Computed values

r2SCAN gives monoclinic Al$_{10}$InMg [C2/m] an average DOS within approximately ±0.4 eV of the Fermi level of 0.354 states/eV per atom.

PBEsol gives an O$_{i}$[0] center in hexagonal MoN (molybdenum mononitride) [P6$_3$/mmc] (32-atom cell) an average DOS within approximately ±0.4 eV of the Fermi level of 0.364 states/eV per atom.

PBE gives a Nb$_{Ti}$ center (site 2 of 2) in rhombohedral Ti$_4$WC$_5$ [R-3m] (25% Nb) an average DOS within approximately ±0.4 eV of the Fermi level of 0.316 states/eV per atom.

PBEsol gives trigonal VAlC$_2$ [P3m1] (under +2% of biaxial strain in the (0001) plane (on the ordered crystal's own axes)) an average DOS within approximately ±0.4 eV of the Fermi level of 0.356 states/eV per atom.

PBE gives δ′-NbN [P63/mmc] an average DOS within approximately ±0.4 eV of the Fermi level of 0.207 states/eV per atom.

PBE gives W2CrN3 [P1] an average DOS within approximately ±0.4 eV of the Fermi level of 0.508 states/eV per atom, a spin polarization near the Fermi level of 30.31 % and a largest on-site spin moment of 1.788 Bohr magnetons.

r2SCAN predicts that a La$_{i}$[0] center in hexagonal Ni$_4$LaNaSi$_2$ [P-6m2] (32-atom cell) has an average DOS within approximately ±0.4 eV of the Fermi level of 0.591 states/eV per atom.

PBE predicts that a neutral Si vacancy (4-fold site) in RuPdSi4 [R-3m] (24-atom cell) (remark: doubtful) has an average DOS within approximately ±0.4 eV of the Fermi level of 0.389 states/eV per atom.

PBE+D3(BJ) gives an Al$_{Ti}$ center in 1T-titanium disulfide (1 in 9) an average DOS within approximately ±0.4 eV of the Fermi level of 0.188 states/eV per atom.

PBEsol predicts that Ge5Sn2C5 [Pm] has an average DOS within approximately ±0.4 eV of the Fermi level of 0.225 states/eV per atom.

PBE gives a V$_{Lu}$[0] center in tetragonal Ru$_2$LuSi$_2$ [I4/mmm] (25-atom cell) an average DOS within approximately ±0.4 eV of the Fermi level of 0.503 states/eV per atom.

PBEsol predicts that rhombohedral Pb$_3$Ba [R-3m] has an average DOS within approximately ±0.4 eV of the Fermi level of 0.507 states/eV per atom.